First-principles data

| compound | space group | system | theory | E − E(R3m order, 38% unlike pairs) [meV/atom] |
|---|---|---|---|---|
| In3Ga5As8 | R3m | R3m order with 12% unlike pairs | DFT-r2SCAN | -1.130 |